Task: estimate the GGA-PBEsol result for the surface step with line direction [011] on the (100) plane of cubic Co (Fm-3m, cubic) (non-reconstructed (5 -1 1) vicinal slab, 1 ML step height, 6.1 Å terrace width).
Answer: step relaxation energy per period (unrelaxed minus relaxed) 38 meV, total coordination deficit per step period relative to the terraces (r_cut = 2.94 Å) 1, translational period parallel to the ledge 2.45 Å and step height h 1.73 Å

Task: estimate the GGA-PBEsol result for the non-close-packed step running along [11-2] on the (111) surface of CoSi₂ (CaF2 type, unreconstructed, intact Si-Co-Si terrace layer, step height 1 layer, vicinal plane (597), terrace width 13.2 Å, 3rd lowest-energy edge (PBEsol, midpoint μ), min. CN = 4 at Co, ΔN_Si = −1 per period vs. bulk + terraces).
Answer: step relaxation energy per period (unrelaxed minus relaxed) 170 meV, total coordination deficit per step period relative to the terraces (r_cut = 2.76 Å) 4, translational period parallel to the ledge 6.51 Å and step height h 3.07 Å